DFT results

LDA on r2SCAN+rVV10 geometries predicts that Mg_Al substitutional defect at the 180° DW on (101̄0) in wz-AlN (IDB*-type inversion domain wall (zigzag), defect in the -1 charge state, areal defect density 1/93 Å⁻², flat-wall migration) (remark: not checked against measurements; uncorrected for its images' field, which can attract the wall) has a barrier for the wall to step through the defect (easier direction) of 2.862 eV, a barrier for the wall to step through the defect (harder direction) of 3.069 eV, a highest overall climb for the wall to pass the defect (easier direction) of 3.080 eV and a highest overall climb for the wall to pass the defect (harder direction) of 3.119 eV. r2SCAN+rVV10 predicts that Mg_Zn substitutional defect at the 180° DW on (101̄0) in wz-ZnO (IDB*-type inversion domain wall (zigzag), defect in the 0 charge state, areal defect density 1/101 Å⁻², flat-wall migration) (remark: not checked against measurements) has a barrier for the wall to step through the defect (easier direction) of 1.515 eV, a barrier for the wall to step through the defect (harder direction) of 1.527 eV, a highest overall climb for the wall to pass the defect (easier direction) of 1.518 eV, a highest overall climb for the wall to pass the defect (harder direction) of 1.527 eV and a barrier for the same area of wall without the defect of 1.500 eV. LDA on r2SCAN+rVV10 geometries gives Hf in place of Al at the 180° domain wall on (21-30) in wurtzite AlN (an IDB* with a kink every 2½ cells, whose step moves those kinks, at -2% biaxial strain across the polar axis, charge +1, one defect per 81 Å² of wall) (remark: not checked against measurements; uncorrected for its images' field, which can attract the wall) a barrier for the wall to step through the defect (easier direction) of 0.934 eV, a barrier for the wall to step through the defect (harder direction) of 0.946 eV, a highest overall climb for the wall to pass the defect (easier direction) of 1.299 eV and a highest overall climb for the wall to pass the defect (harder direction) of 1.321 eV. r2SCAN+rVV10 predicts that Mn substituting for Ti at the 180° domain wall on (100) in tetragonal BaTiO₃ (strained to match SrTiO₃ in a and b, defect carrying charge 0 at (0.5, 0.5, 0.5) in units of the non-polar parent's lattice vectors, sheet density of one defect per 65 Å² of wall, wall translated with a flat profile) (remark: not checked against measurements) has a barrier for the wall to step through the defect (easier direction) of 0.314 eV, a barrier for the wall to step through the defect (harder direction) of 0.314 eV, a highest overall climb for the wall to pass the defect (easier direction) of 0.314 eV, a highest overall climb for the wall to pass the defect (harder direction) of 0.314 eV and a barrier for the same area of wall without the defect of 0.296 eV.